Simulation summary

## the aqueous cleavage of the Si-H bond of Si(SiH3)3-H (a cluster model of silicon) by OH⁻, no further explicit waters, etchant at 1 mol/L, associative path
ωB97M-V/SMD//B3LYP-D4 results
remark: this method missed its lab check; the change with temperature is unreliable; with so few waters the barrier may be far off
activation free energy at 80 °C (largest rise from the reactants or any earlier minimum): 46.6 kJ mol⁻¹
log10 of the per-bond transition state theory rate in s⁻¹ at 80 °C in 1 M etchant: 6.0

## α-cristobalite SiO2(101) with 4.9 single silanols per nm², band of the Si-O stretch of O bonded to Mo and Si (mixed with the Mo-O stretch of O bonded to Mo and Si; one mode per cell) at the reacting site after the step O-MoCl4* + NH3 → O-MoCl3(NH2)* + HCl (earlier: MoCl5 binds at O-H and loses Cl as HCl), 1.6 nm² cell
r²SCAN+rVV10 results
remark: not checked against measurements; the product may have lower forms
I_IR per cell (E ⊥ surface): 360 km/mol